Crystal; Symmetry; Method; Result
orthorhombic Ca8Mg6AlCd; No. 65; r2SCAN; "density ρ 2.101 g/cm^3; avg. NN distance rNN 3.354 Å; lattice parameter a 7.750 Å; lattice parameter b 15.72 Å; lattice parameter c 7.858 Å; ⟨dNN⟩ (Mg site, 8-fold coordination) 3.402 Å"
tetragonal MgY2Se4; No. 82; HSE06; "density ρ 3.662 g/cm^3; avg. NN distance rNN 2.628 Å; lattice parameter a 6.052 Å; lattice parameter c 12.83 Å; ⟨dNN⟩ (Y site, 4-fold coordination) 2.723 Å"